DFT results

formula; case; method; remark; ¹⁷O isotropic hyperfine coupling constant [MHz]; ¹⁷O hyperfine coupling A_xx (smallest-magnitude principal value) [MHz]; principal ¹⁷O hyperfine coupling constant of intermediate magnitude [MHz]; oxygen-17 principal hyperfine parameter A of largest magnitude [MHz]
amorphous InGaZnO4 (cooled at 270 K/ps); "O atom (neighbours Ga at 1.85 Å (which has 4 O), Ga at 1.87 Å (4 O), In at 2.25 Å (3 O); 2.93 Å from the defect) at an O vacancy holding one H (charge 0; as H on metal; the missing O was bonded to 2 In and 1 Zn; nearest metals In at 1.8 Å, In at 2.0 Å, In at 2.6 Å, Ga at 3.2 Å and Ga at 3.3 Å)"; LAK on r2SCAN geometries; "not checked against measurements; a learned potential made the glass; this form is never the stable one in HSE06"; -76.6; -65.6; -65.9; -98.2